Calculated properties

crystal & space group & functional & result \\
\hline
Y2AgAu3Zn4 & P-4m2 & r2SCAN meta-GGA & interband ε2 (3 eV) 5.9; interband ε2 (5 eV) 6.8 \\
Ga2In2Sn & C2/m & r2SCAN meta-GGA & interband ε2 (3 eV) 7.4; interband ε2 (5 eV) 1.4 \\
Ir4RhTi & Cmmm & r2SCAN meta-GGA & interband ε2 (0.5 eV) 118; interband ε2 (0.75 eV) 88; interband ε2 (1 eV) 61; interband ε2 (1.25 eV) 48; interband ε2 (1.5 eV) 49; interband ε2 (2 eV) 42 \\
Bi2Cd & I4_122 & r²SCAN+rVV10 & interband ε2 (0.5 eV) 9.1; interband ε2 (0.75 eV) 12; interband ε2 (1 eV) 16; interband ε2 (1.25 eV) 24; interband ε2 (1.5 eV) 47; interband ε2 (2 eV) 41 \\
Ag3Ca4Pt & P4/mmm & r2SCAN meta-GGA & interband ε2 (3 eV) 4.1; interband ε2 (5 eV) 3.5 \\
MgGaSi & Pnma & r2SCAN meta-GGA & interband ε2 (0.5 eV) 74; interband ε2 (0.75 eV) 48; interband ε2 (1 eV) 47; interband ε2 (1.25 eV) 39; interband ε2 (1.5 eV) 37; interband ε2 (2 eV) 26 \\
AgGe2Y2 & P4/mbm & r2SCAN meta-GGA & interband ε2 (0.5 eV) 32; interband ε2 (0.75 eV) 26; interband ε2 (1 eV) 16; interband ε2 (1.25 eV) 16; interband ε2 (1.5 eV) 14; interband ε2 (2 eV) 13 \\
In3Ir2Mg3Ni & P-62m & r2SCAN meta-GGA & interband ε2 (3 eV) 12; interband ε2 (5 eV) 5.9 \\
AgAu4Zn10 & R-3m & r2SCAN meta-GGA & interband ε2 (0.5 eV) 48; interband ε2 (0.75 eV) 27; interband ε2 (1 eV) 25; interband ε2 (1.25 eV) 15; interband ε2 (1.5 eV) 8.5; interband ε2 (2 eV) 6.2 \\
IrScTi & Pnma & r2SCAN meta-GGA & interband ε2 (0.5 eV) 55; interband ε2 (0.75 eV) 28; interband ε2 (1 eV) 23; interband ε2 (1.25 eV) 22; interband ε2 (1.5 eV) 21; interband ε2 (2 eV) 17 \\
HfInSc & I4mm & r2SCAN meta-GGA & interband ε2 (3 eV) 17; interband ε2 (5 eV) 7.9 \\
LaP2Pt7Sb2 & I4/mmm & r2SCAN meta-GGA & interband ε2 (0.5 eV) 65; interband ε2 (0.75 eV) 36; interband ε2 (1 eV) 47; interband ε2 (1.25 eV) 43; interband ε2 (1.5 eV) 28; interband ε2 (2 eV) 22 \\